Calculated properties

compound  space group  system  method  remark  result
HCOOH* dissociation to CHOH* and O* on Ir(211) with 1.6 preadsorbed methylcyclopentadienyl groups per nm²  -  A = 1.82 nm²  harmonic transition-state theory on r²SCAN+rVV10//rev-vdW-DF2  the same calculation in rev-vdW-DF2 missed its lab check on clean surfaces' barriers; any barrier to entering the layer is left out  base-10 logarithm of the reaction probability per incident gas molecule at 300 °C, if not blocked by the layer 0.0
HfSi2 (hafnium disilicide)  #63  Cl on Si's site near Si on Hf's site  LAK + defect scattering theory  not checked against measurements  Δρ0,avg/c in the dilute limit 47.8 μΩ cm per at.%
CdI2-type hafnium(IV) sulfide  -  interstitial cobalt atom (Co_i)  HSE06  -  nearest-neighbour Co–S distance, charge state +2 2.50 Å; nearest-neighbour Co–S distance, charge state +1 2.51 Å
added chlorine atom in amorphous W2N  -  before zero-point correction, for one supercell, atom in its lowest-energy position 2.37 Å, 2.46 Å, 2.60 Å and 2.69 Å from four nearby W atoms  RPBE on rescaled r²SCAN geometries  not checked against measurements; a most stable site has a host atom moved to another place, and a lower one may have been missed; a learned potential made the glass  dissolution energy per atom from gaseous Cl2 at the most stable site 0.93 eV
hexagonal lanthanum(III) oxide  #164  pair made of a substitutional hafnium impurity at the lanthanum site and interstitial oxygen (Hf_La–O_i), charge +2, spin 1/2, about C1 symmetry, nucleus: Hf with 6 O at 2.05 to 2.27 Å, part of the defect, 3.2 Å from the atom with the most spin  PBEsol on HSE06 geometries  the isotropic part lacks core polarization  A_iso(¹⁷⁷Hf) -9.31 MHz; dipolar ¹⁷⁷Hf hyperfine coupling constant T (A∥ = a_iso + 2T) -0.32 MHz
subsurface interstitial N under the Al-terminated Al3Ti(110) surface  -  the most weakly bound atom of an adsorbed layer of 10.0 N atoms/nm² (7 per cell), with the others left on the surface, most stable site up to 2.15 Å deep  rev-vdW-DF2  this method missed its lab check on pure metals; the layer reconstructs the surface, and other reconstructions may be lower; a whole plane shifted sideways, so it may depend on the slab's size; metastable, as a structure with a displaced host atom lies lower; reference state: metastable, as a structure with a displaced host atom lies over 1 eV lower  relative energy (on-surface nitrogen taken as zero) -0.90 eV
substitutional Hf on the Si site 2.3 Å below the Mo/Si-terminated (110) surface of tetragonal MoSi2  -  -  rev-vdW-DF2  this method missed its lab check on pure metals  E_f(Hf_Si) with respect to solid Hf and Si 1.32 eV; impurity segregation energy, E(this site) − E(same site type 4.5 Å deep) -0.19 eV
Ni(acac)2(g) + HI(g) → Ni(acac)I(g) + Hacac(g)  -  Hacac: acetylacetone (enol), acac: acetylacetonate  ωB97X-D3(BJ)  a ground state's spin is unsure  bond length r(Ni–O) (reactant 1, reacting bond) 1.93 Å; Ni–O Mayer bond order in the first reactant (reacting bond) 1.03; first reactant's Hirshfeld charge on nickel 0.42 e
interstitial hydrogen in amorphous indium hafnium oxide (In:Hf = 5:1)  -  mean across sites, EF at CBM, reservoir ½H2  HSE06 (relaxed in HSE06)  a learned potential made the glass; not checked against measurements  formation energy in charge state +1 -0.63 eV; formation energy E_form at net charge -1, using only hydride-type structures at net charge -1 1.09 eV
near-interfacial V_O in an amorphous HfO2/Al2O3 bilayer, both layers amorphous  -  3.0 Å deep in the a-Al2O3 layer measured from interface 1, bonded to 3 Al  HSE06  one site in one model; a metastable level; not converged with the cell's size; this method missed its lab check; includes rebonding  E − EV of amorphous HfO2 for the vertical +1 → 0 transition 5.38 eV; structural relaxation energy after vertical charging, q = +1 to q = 0 1.49 eV; E − EV of amorphous HfO2 for the vertical 0 → +1 transition 2.11 eV; structural relaxation energy after vertical charging, q = 0 to q = +1 1.79 eV; mass-weighted displacement ΔQ between charge states +1 and 0 15.4 amu^½ Å
H loss from cyclo[CCH(O)CH2CH2CHCHCH2CH2]* to the surface, giving cyclo[CCH(O)CH2CH2CCHCH2CH2]* + H*, on Rh(100)  -  -  harmonic transition-state theory on optB88-vdW//rev-vdW-DF2  the same calculation in rev-vdW-DF2 missed its lab check on barriers  log₁₀ of the forward rate constant kf (s⁻¹) at 200 °C 10.7; log₁₀ of the forward rate constant kf (s⁻¹) at 300 °C 11.1; log₁₀ of the forward rate constant kf (s⁻¹) at 400 °C 11.4; 300 °C reverse rate constant per site at unit coverages, log10(k/s⁻¹) 7.6
gaseous La(OH)  -  name: hydroxolanthanum  binary-encounter-Bethe (BEB) theory on G0W0 levels//ωB97X-D3(BJ)  not checked against measurements  total cross section for ionization by electron impact at 8 eV 3.07 Å²; total cross section for ionization by electron impact at 10 eV 4.76 Å²; total cross section for ionization by electron impact at 12 eV 5.94 Å²; total cross section for ionization by electron impact at 15 eV 7.36 Å²; total cross section for ionization by electron impact at 20 eV 8.80 Å²; total cross section for ionization by electron impact at 30 eV 9.95 Å²
zinc-blende gallium monophosphide  -  pair made of the phosphorus vacancy and an interstitial hydrogen atom (V_P–H_i), charge +1, spin 1/2, about Cs symmetry, nucleus: Ga with 3 P at 2.31 to 2.32 Å, 4.03 Å from the atom with the most spin, mean of 2 alike  r²SCAN on HSE06 geometries  this charge is never the stable one; the isotropic part lacks core polarization; in a test radical the isotropic part was over 25% off the all-electron value  Fermi contact term for ⁶⁹Ga 65.1 MHz; axial hyperfine coupling constant b of ⁶⁹Ga (with A∥ = a + 2b) 15.6 MHz
initially adsorbate-free 4H-SiC(11-20) bearing 14.9 adsorbed HCl per nm²  -  cell area 1.07 nm²  r²SCAN+rVV10  a rebuilt layer, which a real surface needn't reach  mean Bader charge before the modification, lifted surface C bonded to 2 H of the added atoms -2.78 e; mean Bader charge on the modified surface, lifted C bonded to 2 added H -1.50 e; average pre-modification C–Si bond distance over the unbroken backbonds of lifted surface C coordinated to 2 added H 1.775 Å; mean bond length after surface treatment for the retained back bonds to silicon of a lifted surface carbon atom binding 2 added H 1.876 Å
α-Al2O3(1-102) after hydroxylation, with 4.1 OH/nm² in terminal and 4.1 OH/nm² in bridging positions  -  C atom (bonded to 3 H and C; 3.3 Å above the adsorbate-free surface's top heavy atom) of intact adsorbed acetylacetone (enol), 0.82 nm⁻² coverage  HSE06 ΔSCF on r²SCAN+rVV10 geometries  at best metastable, as a reacted form is lower  C 1s core-level binding energy (CLBE, from the surface's pre-adsorption vacuum level, aligned to one measured peak) 291.00 eV
*BH2N(C(CH3)(NCH(CH3)2))(CH(CH3)2) → *iPr-amd + *BH2 step on cobalt (0001)  -  iPr-amd: N,N'-diisopropylacetamidinate  harmonic transition-state theory on r²SCAN+rVV10//rev-vdW-DF2  the same calculation in rev-vdW-DF2 missed its lab check on barriers; a lower, chelated state may have been missed  log₁₀ of the forward rate constant kf (s⁻¹) at 200 °C 2.4; log₁₀ of the forward rate constant kf (s⁻¹) at 300 °C 4.3; log₁₀ of the forward rate constant kf (s⁻¹) at 400 °C 5.7
NbAl3 (niobium trialuminide)  #139  substitutional tantalum impurity at the aluminum site (Ta_Al), most stable of the symmetry-inequivalent sites  PBEsol on r²SCAN geometries  not checked against measurements  defect formation energy of dissolved Ta, chemical potentials fixed by bulk Ta and bulk Al 1.38 eV
fluorinated m-ZrO2(001) (7.5 bridging F nm⁻²) after exchange of 1.9 O nm⁻² for 2 F apiece  -  removal of one surface atom as ZrF4(g), cell area 1.07 nm²  HSE06//r²SCAN+rVV10  not checked against measurements; a rebuilt layer, which a real surface needn't reach; an upper bound  lowest removal energy found among the sites, with any ligands supplied by the surface 3.36 eV
Ge_i in amorphous La2O3  -  charge state q = +4, electron chemical potential at midgap, average over the cells' most stable sites  PBEsol on r²SCAN geometries  not checked against measurements; a learned potential made the glass; the glass settled further in some cells; this method may prefer other sites  solution energy relative to bulk Ge -0.31 eV; formation energy with μ_Ge set to the energy of an isolated Ge atom -4.46 eV
alpha-gallia  -  substitutional rhodium impurity at the gallium site (Rh_Ga)  HSE06  -  lower limit of the stable charge states 0.00 e
amorphous In-Ga-Zn-O (In:Ga:Zn = 1:1:4)  -  O atom (bonded to 1 Ga and 2 Zn; 3.09 Å from the defect) at interstitial H (charge -1; as H on metal; nearest metals Zn at 1.6 Å, Zn at 1.7 Å, Ga at 3.0 Å, Ga at 3.1 Å and Zn at 3.6 Å)  HSE06 on r²SCAN geometries  such values missed their lab check; a learned potential made the glass; usually not the lowest form at this charge  ¹⁷O NMR quadrupolar coupling parameter C_Q 4.70 MHz
clean NiSi(010) (Pnma setting, b the shortest axis)  -  C atom (bonded to H, O and 2 C) of intact adsorbed AlMe2(OiPr), 0.44 nm⁻² coverage  r²SCAN on r²SCAN+rVV10 geometries  the thin slab distorts; the surface is metastable, as it has a lower form; at best metastable, as a reacted form is lower  ground-state Bader charge of C 0.43 e; Q_Bader of C (final state, incl. core-hole charge) -0.61 e; increase in the adsorbate's Bader electron population with the core hole (an overestimate of the charge transfer) 0.39
HfZrO4  Pc  Mg on Hf's site next to Y on Hf's site, polar orthorhombic phase, Hf and Zr in alternate (001) planes, charge 0, spin 1/2, about C1 symmetry, nucleus: Mg with 6 O at 1.98 to 2.32 Å, part of the defect, 3.04 Å from the atom with the most spin  r²SCAN on HSE06 geometries  a lower, rearranged state exists; the isotropic part lacks core polarization  A_iso(²⁵Mg) 0.35 MHz; axial component b of the ²⁵Mg hyperfine tensor (A∥ = A_iso + 2b) -0.11 MHz
boron interstitial in the subsurface region of ScSi(010) (Sc-terminated)  -  a, b, c with c < a < b, 1.7 atoms of B per nm², most favourable site 2.15–4.3 Å beneath the surface  RPBE on rescaled rev-vdW-DF2 geometries  the same calculation in rev-vdW-DF2 missed its lab check on pure metals  B absorption energy E_abs referenced to gas-phase BH3 − 3/2 H2 (negative values are exothermic) 0.55 eV; relative energy (on-surface boron taken as zero) -0.22 eV
amorphous In-Zn oxide (In:Zn = 1:3)  -  O atom (bonded to 2 In and 2 Zn; 2.99 Å from the defect) at an O vacancy (charge +2; the missing O was bonded to 1 In and 3 Zn; nearest metals Zn at 2.2 Å, Zn at 2.4 Å, Zn at 2.4 Å, In at 2.6 Å and Zn at 3.1 Å)  HSE06 on r²SCAN geometries  such values missed their lab check; a learned potential made the glass  ¹⁷O NMR quadrupolar coupling parameter C_Q -2.98 MHz
cleavage of CH3CH(CH3)NCHCH3* into CH3CH(CH3)NCCH3* and H* on the Al/Cu-terminated (101) surface of θ-phase CuAl2  -  -  r²SCAN+rVV10//rev-vdW-DF2  not checked against measurements  reaction energy for separately adsorbed reactants and products -0.14 eV
N2O* → NO* + N* on Ru(0001) with 3.1 nm⁻² of preadsorbed N,N'-dimethylacetamidinate  -  1.59 nm² cell, Me-amd: N,N'-dimethylacetamidinate  harmonic transition-state theory on r²SCAN+rVV10//rev-vdW-DF2  the same calculation in rev-vdW-DF2 missed its lab check on clean surfaces' barriers; the layer rearranges into a higher form than its reference, and a lower one may exist  300 °C reverse rate constant per site at unit coverages, log10(k/s⁻¹) -10.3
Ca and Sn co-doped wurtzite AlN (4.17% and 4.17% of cation sites, respectively)  -  σ = 0, Al44Ca2Sn2N48 SQS (one configuration), homogeneous P reversal, wurtzite → h-BN-like → inverted wurtzite  LDA  the same calculation in r2SCAN+rVV10 missed its lab check; real films switch at far lower fields  theoretical intrinsic coercivity from the steepest slope of the polarization-reversal path, forward 26.7 MV/cm; backward-switching intrinsic Ec, from the steepest gradient of the energy–polarization path 27.0 MV/cm
(101)-oriented alpha-cristobalite SiO2 with a silanol number of 4.9 OH/nm2 (all single silanols)  -  reaction Mg-O-H* + ZrCl4 → Mg-O-ZrCl3* + HCl (next cycle's ligand exchange; following O-H* + MgCp2 → O-Mg(C5H5)* + CpH and then O-Mg(C5H5)* + H2O → O-Mg(OH)* + CpH; the grafted Mg is bonded to two O and one OH of the surface), simulation cell of area 1.63 nm²  r²SCAN+rVV10  the reference surface relaxed to a lower form; the starting fragment isn't quite the equation's; the surface rearranged as it relaxed  ZPE correction to the reaction energy from separated reactants to separated products -0.18 eV
formation of Nb(N(CH3)2)Br4 and Al(N(CH3)2)2Br from NbBr5 and Al(N(CH3)2)3 via gas-phase ligand exchange  -  -  r²SCAN-D4//ωB97X-D3(BJ)  not checked against measurements  relative enthalpy ΔH of the singlet TS in step 2 of 2 at 298 K (separated reactants as zero) -89.2 kJ mol⁻¹
amorphous gallium-zinc oxide (2:1 Ga:Zn)  -  Ga atom (with a share of the trapped electrons; neighbours O at 1.87, 1.91 and 1.91 Å; nearest metal Ga at 2.52 Å; 2.47 Å from the defect) at interstitial H (charge -1; as a hydroxyl; nearest metals Zn at 2.3 Å, Ga at 2.5 Å, Ga at 3.1 Å, Zn at 3.4 Å and Ga at 3.4 Å)  LAK on r²SCAN geometries  such values missed their lab check; a learned potential made the glass; metals trap two of the electrons  ⁷¹Ga quadrupolar coupling constant C_Q -18.2 MHz; EFG tensor asymmetry 0.55
EtSH adsorbed on Si(100)-(2×1), with one Br on each dimer atom  -  undissociated, 0.85 molecules/nm²  rev-vdW-DF2//r²SCAN+rVV10  not checked against measurements  adsorbate binding energy Eb (more negative = stronger binding) -0.27 eV